Compound & Method & Remark & Schottky barrier Φn [eV] & Schottky barrier Φp [eV] \\
\hline
film of TiIr3 (110) on SrBi2O4 (100) & r²SCAN+rVV10 with HSE06 band edges & this method failed a lab check: a barrier's change between two metals on one substrate & 0.668 & 2.87 \\
film of Ag (110) on InPO4 (112), fit 2 & r²SCAN+rVV10 with HSE06 band edges & this method failed a lab check: a barrier's change between two metals on one substrate & 1.16 & 3.37 \\